Within DFT-r2SCAN, Ag5Ti2 [R-3m] (at p = 12 GPa) is found to have a cell volume per atom of 15.8 Å^3/atom.
Measurements on unstrained CrLaO3 (orthorhombic, Pnma) find an optical gap of 3.4 eV (optical measurement). Within DFT-PBEsol, rhombohedral perovskite CrLaO3 (under biaxial strain of +3% in the (10-10) plane, other dimensions fixed) is found to have a theoretical band-gap energy of 1.26 eV.
Within PET-OMat-S (machine-learned potential), MoVN2 [P-6m2] is found to have a Hill shear modulus of 195.5 GPa, a Hill Young's modulus EH of 493.7 GPa, an elastic constant C11 of 591.7 GPa, an elastic constant C12 of 194.4 GPa, an elastic constant C13 of 204.4 GPa and an elastic constant C33 of 752.7 GPa.
Sn3Co2 [P-4c2] (-2% equibiaxial strain in (001)) was studied in DFT-PBEsol, where its lattice parameter along the a axis equals 5.908 angstrom, its lattice parameter c equals 9.825 angstrom, its density equals 9.180 g/cc, its nearest-neighbor distance averaged over all atoms equals 2.508 angstrom, its shortest Co nearest-neighbour distance equals 2.501 angstrom and its longest Co bond length in the first coordination shell equals 2.621 angstrom.